orthorhombic Nb2SbO7F [Cmmm], (001)-plane biaxial strain: +1.5%; mBJ (remark: doubtful); directionally averaged hole effective mass (harmonic mean): 2.872 m₀
monoclinic CsAlS2 [C2/c]; DFT (PBEsol); ΔEf: -1.4 eV atom⁻¹
Ba6ZnAu [I4/mmm]; HSE06 hybrid DFT; electronic DOS in a window of about ±0.2 eV centered on the Fermi energy: 1.062 states/eV per atom
rhombohedral TiInF6 [R-3m]; optB88-vdW; magnetization M: 0.0 Bohr magnetons per atom
hexagonal ZrCr6Ge6 [P6/mmm], -1.5% [0001] uniaxial strain; r2SCAN meta-GGA; mean atomic volume: 14 Å3/atom
monoclinic C6H6N2O5 [P2_1/c]; HSE06+D3; lattice parameter a: 6.602 angstrom; unit-cell parameter b: 8.185 angstrom; c: 15.64 angstrom; volumetric mass density: 1.622 g cm⁻³; ⟨dNN⟩: 1.134 angstrom; β (conventional cell): 115.6 degrees
trigonal Fe2Co9Pd [P3m1], +1% [0001] uniaxial strain; MACE-MPA-0 (machine-learned potential); mean atomic volume: 12 Å3/atom
rhombohedral LiBi [R-3m]; r2SCAN meta-GGA (remark: doubtful); structural energy difference relative to the P4/mmm form: 36.76 meV per atom
tetragonal CsSrBi [P4/nmm], P = 1 GPa; PET-OMat-S (machine-learned potential); mean atomic volume: 48 Å3/atom
monoclinic In3Al2Ga2P2As5 [Cm]; PET-OMat-S (machine-learned potential); mean atomic volume: 25 Å3/atom
orthorhombic PbAg2GeO4 [I222], P = 16 GPa; HSE06 hybrid DFT (remark: doubtful); theoretical band gap Eg: 2.0 eV
AgInTe2 [I-42d], +0.5% biaxial strain in the (100) plane; r2SCAN meta-GGA; strain energy: 0.209 meV per atom; average in-plane stress (σxx + σyy)/2 (tensile > 0): 0.203 GPa
orthorhombic Bi2O2S [Pnnm], (100)-plane biaxial strain: +1%; DFT (PBEsol) (remark: doubtful); directionally averaged hole effective mass (harmonic mean): 0.565 m₀
Fe7Ni [Pmmm]; r2SCAN meta-GGA; maximum distance from Ni to its first-shell neighbors: 2.475 angstrom
zinc-blende BeTe, (111)-plane biaxial strain: +0.8%; CHGNet 0.3.0+D3(BJ) (machine-learned potential); mean atomic volume: 22 Å3/atom
tetragonal MgAg5Al4 [P4/mmm]; r²SCAN-L; electronic DOS in a window of about ±0.2 eV centered on the Fermi energy: 0.258 states/eV per atom